Computed values

Task: estimate the r2SCAN result for Li interstitial at a threading edge dislocation in GaN (gallium mononitride) [P63mc, hexagonal] (Burgers vector 1/3⟨11-20⟩, line along [0001], glide plane (1-100), core structure: 8 ring, one defect per 10.4 Å of line).
Answer: Li nearest-neighbour distance at the dislocation core (q = +1) 1.88 Å, q_Löwdin(Li) at the dislocation core, defect charge q = +1 0.79 e, distance from the dislocation core center to the most stable site, q = +1 1.3 Å and excess Voronoi cell volume in the defect-free core at its preferred segregation site (charge state +1) 11.1 %

Q: What does PBEsol on r2SCAN geometries give for substitutional Pd on the Mo site (Pd_{Mo}) in MoP (molybdenum monophosphide) [P-6m2, hexagonal] (element-rich limits at μi = μi(pure element) or where a vacancy formation energy reaches zero, other compounds neglected) (remark: not checked against measurements)?
A: The heat of solution of bulk palladium at the Mo-rich limit is 1.73 eV and the heat of solution of bulk palladium at the P-rich limit is 0.21 eV.

Task: estimate the ωB97X-D3(BJ) result for the transition state of the gas-phase protolysis Ta(CH3)Cl4 + HCl → TaCl5 + CH4 (singlet path).
Answer: magnitude of the imaginary vibrational frequency 547 cm⁻¹ and q_Hirshfeld (first reactant fragment) -0.04 e

Task: estimate the HSE06 (relaxed in HSE06) result for F-doped amorphous In-Ga-O (one F_O, In:Ga = 3:1) (mean of the values at the individual sites) (remark: a learned potential made the glass; not checked against measurements; a lower hop is often missed; one hop doesn't show how mobile it is).
Answer: minimum F jump barrier, charge state +1 1.73 eV

Q: What does r2SCAN on HSE06 geometries give for Mg on Al's site next to a vacancy of Al in θ-Al2O3 [C2/m] (charge -1, spin 3/2, on the Al site with 4 O at a mean 1.77 Å and the Al site with 6 O at a mean 1.93 Å, about Cs symmetry, nucleus: O with 3 Al at 1.93 to 1.97 Å, 8.94 Å from the atom with the most spin) (remark: the ground state is unsure)?
A: The ¹⁷O NQCC is -12.5 MHz and the Voronoi spin population of the atom is 0.739 electrons.

Task: estimate the r2SCAN on r2SCAN+rVV10 geometries result for a freestanding Hf0.5Zr0.5O2 membrane with (100) faces and 6 cation layers, derived from the antipolar orthorhombic Pbca polymorph (indexing cell 10.0 × 5.2 × 5.1 Å, alternate-plane Hf/Zr order, substitution per face: 2 NH for O per 27 Å²) (remark: not checked against measurements; the bare film is only metastable).
Answer: energy per O-to-NH exchange on the clean film by reaction with NH3 and loss of H2O (products minus reactants) 0.936 eV

Task: estimate the r2SCAN ΔSCF on r2SCAN+rVV10 geometries result for a C atom (bonded to 3 H and Si; one of 3 alike) of intact adsorbed trimethyl(pyrrolidino)silane on bare W(110) slab (areal coverage of 0.88 per square nanometer) (remark: its lab check passed, but had no case like this).
Answer: C 1s BE (vs. EF, one-point calibration to experiment) 284.24 eV

Q: What does r2SCAN+rVV10 give for the reaction HCl(g) → HCl(surface, split or whole) on AlN(0001) with 75% of the surface Al atoms terminated by NH2 and 25% by NH3, after adsorption of 6.0 HCl/nm² (lateral cell area of 1.00 nm²) (remark: not checked against measurements; the polar slab has an unscreened field)?
A: The coverage-averaged reaction energy, 0 → this coverage is -1.42 eV and the incremental reaction energy, averaged from 4.0 per nm² up to this coverage is -1.53 eV.

Q: What does rev-vdW-DF2 give for Si2Cl6(ad) → 2 SiCl3(ad) on Si-terminated NbSi2(10-12), precovered with 3.9 Si per nm² (simulation cell of 1.53 nm² in the surface plane) (remark: this method missed its lab check on clean surfaces' barriers; the search may have missed a lower arrangement of the layer; the clean surface's value is doubtful; DFT didn't follow the whole path; it binds differently on the clean surface)?
A: The ETS(covered) − ETS(clean), both relative to the gas phase is 0.00 eV.

Q: What does LC-ωPBE-D3(BJ)/SMD//B3LYP-D4 with no outer waters give for the aqueous conversion of [Cu(C2H6O2)(H2O)2]⁺ (distorted T-shaped, singlet, ligand bound by 1 alcohol OH, protonated at alcohol O and coordinated alcohol O) to [Cu(C2H6O2)(H2O)3]⁺ (tetrahedral, singlet, ligand bound by 1 alcohol OH, protonated at alcohol O and coordinated alcohol O) (balanced by liquid water; ligand, in any protonation state: ethylene glycol) (remark: not checked against measurements)?
A: The change in standard Gibbs free energy at 25 °C is 12.9 kJ mol⁻¹.

Task: estimate the RPBE//rev-vdW-DF2 result for Mo(CO)4(ads) → Mo(CO)3(ads) + CO(ads) on Mo/Si-terminated t-MoSi2(110) (remark: this method puts whole depositions too far uphill; a ligand is bound by another atom than usual).
Answer: reaction energy for separately adsorbed reactants and products -0.52 eV

Task: estimate the r2SCAN result for substitutional Cu on the Ru site (Cu_{Ru}) in RuAl (ruthenium monoaluminide) [Pm-3m, cubic] (CsCl prototype, 108 atoms in the defect-free supercell).
Answer: QTAIM atomic charge q(Cu) -0.72 e, closest Cu-Al contact 2.64 Å, off-centre shift of copper relative to its lattice site 0.00 Å, Cu coordination number (CN) 14, relaxation volume -0.8 Å^3 and isotropic elastic dipole P_iso -1.0 eV

Task: estimate the PBEsol result for the solute Pb on the (110) surface of Mo [Im-3m] (unreconstructed, with the step along [1-11], on the vicinal (5 4 -1) surface with terraces 11.5 Å wide, one Pb per 8.1 Å of step) (remark: the same calculation in r2SCAN+rVV10 missed its lab check).
Answer: energetic preference for the best step site over the best terrace site (positive for accumulation at steps) 0.29 eV, change in step energy per unit length on moving Pb from the terrace to the step -36 meV/Å, log₁₀(θ_step/θ_terrace) for the most favorable step and terrace sites in the dilute Boltzmann limit at 25 °C 4.9, log₁₀(θ_step/θ_terrace) for the most favorable step and terrace sites in the dilute Boltzmann limit at 200 °C 3.1 and log₁₀(θ_step/θ_terrace) for the most favorable step and terrace sites in the dilute Boltzmann limit at 400 °C 2.2

Q: What does r2SCAN give for a freestanding 0.76 nm (111) film of OsSi (osmium monosilicide) [Pm-3m, cubic] (9 atomic layers thick, Si-terminated top and bottom, current in the [10-1] direction at 300 K) (remark: not checked against measurements)?
A: The G_ball/W is 5.91 G₀/nm, the ballistic conductance per unit cross-sectional area is 0.600 ×10¹⁵ S/m², the area-normalized ballistic conductance relative to bulk is 1.31 and the σ/σ_bulk in the constant relaxation time approximation with τ = τ_bulk is 0.767.

Task: estimate the PBEsol ΔSCF on r2SCAN+rVV10 geometries result for a surface O atom (bonded to H and Ta, and to Al of the adsorbate; 2.3 Å below the adsorbate-free surface's top heavy atom) beside the adsorbed product of the step O-H* + O-AlEt2* → (O)2AlEt* + C2H6 (earlier: AlEt3 monomer binds at O-H and loses Et as C2H6) on a-Ta2O5 (4.7 OH/nm²) (areal coverage of 0.79 per square nanometer) (remark: its lab check passed, but had no case like this; one small patch, and a learned potential made the glass; the surface is metastable, as it has a lower form; the product may have lower forms).
Answer: BE(O 1s) relative to E_vac of the surface prior to adsorption (single-line experimental calibration) 537.03 eV and oxygen 1s core-electron binding energy shift (ΔCEBE) from the same level in the substrate 1.69 eV

Task: estimate the r2SCAN+rVV10 + harmonic transition-state theory on rescaled rev-vdW-DF2 geometries and vibrations result for nitrogen in-diffusion at the stepped Rh(211) surface (weakest-bound atom of a 9.9 atoms/nm² N adlayer (7 per supercell), from its preferred adsorption site to its preferred subsurface site in the top 2.15 Å, others still adsorbed) (remark: not checked against measurements; the slab may have a lower magnetic state; metastable, as a structure with two adatoms bonded lies lower; a whole plane shifted sideways, so it may depend on the slab's size).
Answer: decadic logarithm of the 200 °C rate coefficient in s⁻¹ 3.6, decadic logarithm of the 300 °C rate coefficient in s⁻¹ 5.3 and decadic logarithm of the 400 °C rate coefficient in s⁻¹ 6.5

Task: estimate the HSE06 on r2SCAN geometries result for an H atom (of a hydroxyl; nearest O at 0.974 and 2.02 Å; its O has Ga at 1.96 Å (which has 5 O), Ga at 1.97 Å (5 O)) at interstitial H (charge -1; as a hydroxyl; nearest metals Ga at 2.4 Å, Ga at 2.5 Å, Ga at 2.5 Å, Ga at 2.7 Å and Ga at 2.9 Å) in a-GaZnO (Ga:Zn = 5:1) (remark: such values missed their lab check, which had only other elements; a learned potential made the glass; metals trap two of the electrons; includes a lasting rearrangement of the glass).
Answer: quadrupolar coupling C_Q(²H) 0.264 MHz and EFG tensor asymmetry 0.05

Task: estimate the optB88-vdW//rev-vdW-DF2 result for the reaction Ni(tmeda)* → Ni* + tmeda* on Si-terminated NiSi2(111) precovered with 5.2 Cl per nm² (1.15 nm² cell, tmeda: tetramethylethylenediamine) (remark: this method puts whole depositions too far uphill).
Answer: reaction energy for separately adsorbed reactants and products 0.13 eV

Task: estimate the HSE06-D3//r2SCAN+rVV10 result for W(CO)6 adsorbed on F-terminated Si(100)-(2×1) with one F per dimer atom (coverage 0.85 × 10¹⁴ cm⁻², molecular state) (remark: not checked against measurements).
Answer: adsorption energy (negative if bound) -0.67 eV

Q: What does PBEsol on r2SCAN geometries give for substitutional Ga on the N site (Ga_{N}) in Nb2N (niobium subnitride) [P-31m, trigonal] (lowest-energy inequivalent site, rich limits bounded by the elemental phases or spontaneous vacancy formation, competing compounds not considered) (remark: not checked against measurements)?
A: The heat of solution of bulk gallium at the Nb-rich limit is 2.96 eV and the heat of solution of bulk gallium at the N-rich limit is 6.18 eV.

Task: estimate the HSE06 result for H in an interstitial position complexed with a Si-site vacancy (H_{i}–V_{Si}) in beta-trisilicon tetranitride (net magnetization 0 μB (q = -1), 1 μB (q = -2), metastable geometry for q = -1) (remark: a lower electronic state was found; one charge is never the lowest (negative U)).
Answer: mass-weighted displacement ΔQ between charge states -1 and -2 0.71 amu^½ Å and largest shift in atomic position between the relaxed -1 and -2 charge states 0.09 Å

Q: What does r2SCAN+rVV10 give for the reaction Zr(C2H5)* + 3 F* → Zr vacancy + ZrF3(C2H5)(g) at a top Zr atom (originally bonded to 6 F) on ZrF4 in amorphous form (lateral cell area of 1.39 nm²) (remark: not checked against measurements; one site of one small amorphous model)?
A: The etch product desorption energy is 3.08 eV.

Task: estimate the optB88-vdW//rev-vdW-DF2 result for the reaction CoCp2(g) + 10 O2(g) → Co(s) + 10 CO2(g) + 5 H2(g) (remark: this method missed its lab check, putting depositions too far uphill).
Answer: ΔE_rxn (electronic) -41.33 eV, reaction free energy at 200 °C with each gas at 1 bar -43.76 eV, reaction free energy at 300 °C with each gas at 1 bar -44.16 eV and reaction free energy at 400 °C with each gas at 1 bar -44.58 eV

Task: estimate the RPBE at r2SCAN's lattice result for substitutional B on the Ge site (B_{Ge}) in α-quartz germanium(IV) oxide [P3121, trigonal] (charge -1, C2 symmetry, local vibrational mode: the 3rd highest of 4, in a phonon gap) (remark: its lab check passed, but had no case like this).
Answer: harmonic frequency 745 cm⁻¹